According to r2SCAN, rhombohedral Mn5Al8 (10-11) (terminated by 2 Al over 3 Al) has a work function φ of 4.4 eV.

According to r2SCAN, the (01-12) surface of NaVSe2 [R-3m] (ending in Se over NaV) has a work function φ of 4.7 eV.

According to r2SCAN, L21 Co2HfAl (110) (terminated by Co2HfAl over Co2HfAl) has a work function φ of 4.3 eV.

At the r2SCAN level, the (100) surface of Ti2MoSn [P4/mmm] (ending in 2 Ti over MoSn) shows a work function φ of 3.7 eV.

At the r2SCAN level, TbCu4Ag (100) [F-43m] (terminated by a half-occupied layer of Cu over Tb) shows a work function φ of 3.6 eV.

According to r2SCAN, the (0001) surface of Zr5Sb3P [P63/mcm] (ending in ZrP (out of Zr2P) over Zr3Sb3) has a work function φ of 3.6 eV.

According to r2SCAN, Cu2GeSeS2 (101) [Imm2] (terminated by SeS2 over Ge) has a work function φ of 6.1 eV.

According to r2SCAN, C15 NbCo2 (100) [Fd-3m] (terminated by Nb over 2 Co) has a work function φ of 3.8 eV.

At the r2SCAN+rVV10 level, Sr2Sb (103) [I4/mmm] (terminated by a half-occupied layer of Sr over Sr and Sb) shows a work function φ of 2.4 eV.

According to r2SCAN, Pt3Ge (001) [I4/mcm] (terminated by PtGe over 2 Pt) has a work function φ of 4.9 eV.

At the r2SCAN level, AgMnSnS4 (110) [Imma] (terminated by a half-occupied layer of Ag over S) shows a work function φ of 5.8 eV.

At the r2SCAN+rVV10 level, Sc4AsTe4 (001) [C2/m] (terminated by Te over Sc and Te) shows a work function φ of 4.5 eV.

At the r2SCAN level, YPtZn (210) [Pnma] (terminated by Pt over Y) shows a work function φ of 3.6 eV.

At the r2SCAN level, ZrIn (100) [P4/mmm] (terminated by Zr over In) shows a work function φ of 3.1 eV.

At the r2SCAN level, Fe3Co (100) [I4/mmm] (terminated by Fe3Co over Fe3Co) shows a work function φ of 4.9 eV.

At the r2SCAN+rVV10 level, the (001) surface of Ba12Pd5Au [C2/m] (ending in 3 Ba over Pd2Au) shows a work function φ of 2.5 eV.